Compound	Symmetry	Case	Theory	Electronic density of states near the Fermi level (within about 0.4 eV) [states/eV per atom]
Ta2Se	P4/nmm	neutral B interstitial defect (B_i), simulation box of 24 atoms	r2SCAN+D3(BJ)	0.523